DFT results

CuNiSb (F-43m) by MS1 → formation energy from the elements -0.14 eV/atom
orthorhombic V<sub>5</sub>Ge (Cmmm, orthorhombic) by r2SCAN meta-GGA → formation energy from the elements -0.22 eV/atom
cubic ZrZn<sub>2</sub>Ga (Fm-3m, cubic) by DFT (PBEsol) → formation energy from the elements -0.06 eV/atom
orthorhombic NbMo<sub>2</sub>Rh (Ama2, orthorhombic) by PET-OMAD-S (machine-learned potential) → formation energy from the elements -0.10 eV/atom
rhombohedral Sr<sub>2</sub>MgN<sub>6</sub>C<sub>6</sub>O<sub>6</sub> (R-3, rhombohedral) by HSE06 hybrid DFT → formation energy from the elements -1.25 eV/atom
cubic W<sub>7</sub>Ir (Pm-3, cubic) by LAK → formation energy from the elements 0.04 eV/atom
monoclinic InHgBi<sub>2</sub>P<sub>2</sub> (Pm, monoclinic) by SOGGA → formation energy from the elements 0.09 eV/atom
rhombohedral Ti<sub>3</sub>W<sub>3</sub>Au<sub>2</sub> (R32, rhombohedral) by HSE06 hybrid DFT (remark: doubtful: it includes the strain energy of another functional's geometry) → formation energy from the elements -0.02 eV/atom
tetragonal YHfIn<sub>2</sub> (P4/mmm, tetragonal) by HSE06 hybrid DFT (remark: doubtful: it includes the strain energy of another functional's geometry) → formation energy from the elements -0.27 eV/atom
tetragonal ordered MgS<sub>0.8</sub>Se<sub>0.2</sub> (I4/mmm, tetragonal) by r2SCAN meta-GGA → formation energy from the elements -1.63 eV/atom
tetragonal PtAu<sub>2</sub>Al (I4/mcm, tetragonal) by r2SCAN meta-GGA → formation energy from the elements -0.36 eV/atom
cubic Y<sub>4</sub>O (Pm-3m, cubic) by HSE06 hybrid DFT → formation energy from the elements -1.05 eV/atom
hexagonal Nb<sub>4</sub>B<sub>2</sub>SnSb (P-6m2, hexagonal) by r2SCAN meta-GGA → formation energy from the elements -0.50 eV/atom
tetragonal Sc<sub>4</sub>La (I4/m, tetragonal) by HSE06 hybrid DFT (remark: doubtful: it includes the strain energy of another functional's geometry) → formation energy from the elements 0.13 eV/atom
orthorhombic Sc<sub>6</sub>ZnHg<sub>2</sub>Al<sub>3</sub> (Cmmm, orthorhombic) by PET-OMAD-S (machine-learned potential) → formation energy from the elements -0.47 eV/atom
trigonal Hg<sub>2</sub>Zn<sub>4</sub>S<sub>3</sub>Se<sub>3</sub> (P3m1, trigonal) by r2SCAN meta-GGA → formation energy from the elements -0.66 eV/atom
AgCuGa2SeSTe2 (P1) by DFT (PBEsol) → formation energy from the elements -0.33 eV/atom
rhombohedral SrNiCu<sub>2</sub> (R-3m, rhombohedral) by WC → formation energy from the elements 0.01 eV/atom
orthorhombic K<sub>2</sub>PbSb<sub>2</sub> (Ibam, orthorhombic) by PET-OMat-S (machine-learned potential) → formation energy from the elements -0.24 eV/atom
orthorhombic ReVB<sub>2</sub> (Amm2, orthorhombic) by r2SCAN+rVV10 → formation energy from the elements -0.63 eV/atom
trigonal ordered W<sub>0.5</sub>Mo<sub>0.5</sub>Al<sub>5</sub> (P312, trigonal) by r2SCAN+rVV10 → formation energy from the elements -0.23 eV/atom
monoclinic ordered MgLaAuSi<sub>1.5</sub>Ge<sub>0.5</sub> (C2, monoclinic) by vdW-DF-cx (remark: doubtful: it includes the strain energy of another functional's geometry) → formation energy from the elements -0.66 eV/atom
orthorhombic BaMg<sub>2</sub>S<sub>3</sub> (Immm, orthorhombic) by DFT (PBEsol) → formation energy from the elements -1.68 eV/atom
monoclinic ordered Ge<sub>0.625</sub>Si<sub>0.375</sub> (Pm, monoclinic) by DFT-LDA (remark: doubtful: it includes the strain energy of another functional's geometry) → formation energy from the elements 0.03 eV/atom